PET-MAD (a learned potential, grain ang: 18, relaxed ang: 12) run on a Σ3 twist (110) grain boundary in Mo with S for its roomy atom and S for its tight atom finished: mean segregation energy ΔE_seg per point defect = -1.33 eV, volume expansion per unit boundary area = 1.08 angstrom
PET-MAD (a learned potential) run on Σ5(210) boundary in Cu with S segregated to interstitial position 1 and to the small-volume substitutional position finished: mean segregation energy ΔE_seg per point defect = -0.544 eV, grain boundary energy (GBE) = -0.249 J m-2, volume expansion per unit boundary area = 2.42 angstrom
PET-MAD (a learned potential) run on a (10-15) grain boundary in Ru with S in hole 1 and its tight atom taken out finished: mean segregation energy ΔE_seg per point defect = -1.39 eV, grain boundary energy (GBE) = 1.41 J m-2, volume expansion per unit boundary area = 0.652 angstrom
LDA (VASP, on a learned potential's structure) run on Σ3 twist (110) copper grain boundary with an impurity C atom occupying interstice 1 finished: mean segregation energy ΔE_seg per point defect = -0.695 eV, grain boundary energy (GBE) = 0.454 J m-2
r2SCAN meta-GGA run on vacancy-containing Ru (11-23) grain boundary (large-volume Ru site vacant) finished: mean segregation energy ΔE_seg per point defect = -2.20 eV, grain boundary energy (GBE) = 2.22 J m-2, volume expansion per unit boundary area = 0.325 angstrom, area-specific resistance (ASR) = 0.7628 fΩ m²
r2SCAN meta-GGA run on Mo Σ3(112) grain boundary with C at interstitial site 2 and a vacancy at the tight site (2-fold supercell) finished: mean segregation energy ΔE_seg per point defect = -1.27 eV, volume expansion per unit boundary area = 0.641 angstrom
PET-MAD (a learned potential) run on Cu Σ11(113) GB with one vacancy at the open site and one at the compressed site finished: mean segregation energy ΔE_seg per point defect = -1.19 eV, grain boundary energy (GBE) = 0.344 J m-2, volume expansion per unit boundary area = 0.150 angstrom